Crystal  Space group  Case  Functional  Remark  Energy difference ΔE with respect to the unstrained lattice [meV/atom]  Average in-plane stress (tensile positive) [GPa]
InGa2  I4/mmm  +2% biaxial strain in the (001) plane  DFT (r2SCAN)  doubtful: the k-mesh, or the interpolation on it, may be too coarse  5.137  1.367
monoclinic ordered In0.75Ga0.25P0.25As0.75  Cm, No. 8  +2% biaxial strain in the (001) plane, other dimensions held  SevenNet-0 (machine-learned potential)  -  7.139  1.993